Computed values

- reaction Rh(MeCp)(chd)* → Rh(cyclo[CH2CHCHCHCHCH])(MeCp)* + H* on Rh(111) precovered with 1.3 (MeCp) per nm², 1.57 nm² cell, chd: 1,3-cyclohexadiene: r2SCAN+rVV10//rev-vdW-DF2 (remark: the same calculation in rev-vdW-DF2 missed its lab check on clean surfaces' barriers; any barrier to entering the layer is left out; the slab's lower magnetic state isn't used) transition-state level on the energy profile, with the gas-phase reactant as zero -0.68 eV
- the reaction CH3CH2OH* → CH3CH2O* + H* on Ru(0001) precovered with 1.3 dmpd per nm², 1.59 nm² cell, dmpd: 2,4-dimethylpentadienyl: rev-vdW-DF2 (remark: this method missed its lab check on clean surfaces' barriers; any barrier to entering the layer is left out) transition-state level on the energy profile, with the gas-phase reactant as zero -0.10 eV
- *(CH₃)₃CNH₂ → *(CH₃)₃CNH + *H on CH₂CHCHCH₂*-precovered Mo(110), 1.8 CH₂CHCHCH₂* nm⁻², simulation cell of 1.12 nm² in the surface plane: optB88-vdW//rev-vdW-DF2 (remark: the same calculation in rev-vdW-DF2 missed its lab check on clean surfaces' barriers; the layer has a lower arrangement that the search missed; any barrier to entering the layer is left out) transition-state level on the energy profile, with the gas-phase reactant as zero -0.56 eV
- bond scission in SiBr₃Cl* yielding SiBr₃* + Cl* on hexagonal MoSi₂(101̄1) terminated by Si atoms: RPBE//rev-vdW-DF2 (remark: the surface itself rearranges) transition-state level on the energy profile, with the gas-phase reactant as zero 1.48 eV
- reaction Pt(CH3)2(CO)2* → Pt(CH2)(CH3)(CO)2* + H* on Si-terminated PtSi(011) (axes b < a < c) precovered with 2.5 H per nm², simulation cell of 1.58 nm² in the surface plane: rev-vdW-DF2 (remark: this method missed its lab check on clean surfaces' barriers) transition-state level on the energy profile, with the gas-phase reactant as zero 0.01 eV, coverage-induced shift of the transition-state energy from its clean-surface value, both relative to the gas phase 0.70 eV
- Ir(CH₂CHCH₂)₃(ads) → Ir(CH₂CHCH₂)₂(CH₂CCH₂)(ads) + H(ads) on Ir(111) at an O precoverage of 5.0 nm⁻², simulation cell of 1.61 nm² in the surface plane: rev-vdW-DF2 (remark: this method missed its lab check on clean surfaces' barriers; any barrier to entering the layer is left out) transition-state level on the energy profile, with the gas-phase reactant as zero -0.93 eV
- CoH(PF₃)₄* → Co(PF₃)₄* + H* on P-precovered Co/Si-terminated CoSi(100) (5.1 P/nm²), simulation cell of 1.56 nm² in the surface plane: RPBE//rev-vdW-DF2 transition-state level on the energy profile, with the gas-phase reactant as zero 1.90 eV
- reaction Ru(tmm)(CO)3* → Ru(tmm)(CO)2* + CO* on Al-terminated RuAl(100) precovered with 3.1 CH3CH(CH2)CH3 per nm², 1.61 nm² cell, tmm: trimethylenemethane: rev-vdW-DF2 (remark: this method missed its lab check on clean surfaces' barriers; any barrier to entering the layer is left out) transition-state level on the energy profile, with the gas-phase reactant as zero -0.59 eV
- dissociation of SiCl₃N(C(CH₃)(NCH₃))(CH₃)* into Me-amd* and SiCl₃* on Co/Si-terminated CoSi₂(110), Me-amd: N,N'-dimethylacetamidinate: rev-vdW-DF2 (remark: this method missed its lab check; the saddle is mainly another motion than the bond's breaking) transition-state level on the energy profile, with the gas-phase reactant as zero -0.11 eV
- dissociation of adsorbed Si₂H₆ into 2 adsorbed SiH₃ on the Si-terminated TaSi₂(101̄2) surface precovered with 15.7 F per nm², simulation cell of 1.53 nm² in the surface plane: r2SCAN+rVV10//rev-vdW-DF2 (remark: the same calculation in rev-vdW-DF2 missed its lab check on clean surfaces' barriers; the layer has a lower arrangement that the search missed; the barrier may be too high, as the path starts above the reactants' lowest state; the surface itself rearranges; counts from the reactant's rearranged layer; the top may be too high, as its layer is in a higher form than the reactant's; the search may have missed a lower arrangement of the layer; may include a further rebuilding of the surface; a lower path, on which other bonds change too, may exist) transition-state level on the energy profile, with the gas-phase reactant as zero 1.26 eV